First-principles data

1. CoCp(CO)2 adsorbed on bare Ru(0001), molecular adsorption, coverage 0.99 nm⁻²: r2SCAN+rVV10 (remark: at best metastable, as a reacted form is lower in r2SCAN+rVV10) net Bader charge of the adsorbate -0.98 e, Δφ upon adsorption -0.89 eV
2. SiH3 adsorbed on Mo(110) precovered with 6.2 Br per nm², 1.12 nm² cell: rev-vdW-DF2 (remark: an adsorbed state may be short-lived) net Bader charge of the adsorbate -0.39 e, work function shift upon adsorption 0.07 eV, maximum harmonic vibrational wavenumber of the adsorbate 2109 1/cm